Simulation summary

| Formula | Space group | System | Theory | Remark | Result |
|---|---|---|---|---|---|
| TaWMo | Amm2 | - | GGA-PBEsol | - | density of electronic states g(E) within roughly 0.2 eV on either side of the Fermi level 0.460 states/eV per atom |
| HfZrN | Cmmm | (100) surface, 11.2 Å film | AM05 | - | density of electronic states g(E) within roughly 0.2 eV on either side of the Fermi level 0.713 states/eV per atom |
| Mn2BaAs2 | I4/mmm, No. 139 | (101) face, 7.5 Å thick film | AM05 | not the ground state | density of electronic states g(E) within roughly 0.2 eV on either side of the Fermi level 0.712 states/eV per atom; spin polarization ratio near the Fermi energy 6.73 %; largest atomic spin magnetic moment 3.230 Bohr magnetons |
| NbTi5N6 | C2/m, No. 12 | (100) face, 9.0 Å thick film | GGA-PBE | - | density of electronic states g(E) within roughly 0.2 eV on either side of the Fermi level 0.435 states/eV per atom |
| Ta2HfSi6 | C222, No. 21 | - | GGA-PBEsol | - | density of electronic states g(E) within roughly 0.2 eV on either side of the Fermi level 0.212 states/eV per atom |
| Hf2V2CN3 | C2/m | (010) surface, 7.7 Å film | GGA-PBEsol | - | density of electronic states g(E) within roughly 0.2 eV on either side of the Fermi level 0.651 states/eV per atom |
| AlAg | R-3m, No. 166 | (11-20) face, 7.3 Å thick film | GGA-PBE | - | density of electronic states g(E) within roughly 0.2 eV on either side of the Fermi level 0.340 states/eV per atom |
| Sn | P63/mmc, No. 194 | (0001) face, H-passivated thin film, t = 23.0 Å | rVV10 | doubtful | density of electronic states g(E) within roughly 0.2 eV on either side of the Fermi level 0.035 states/eV per atom |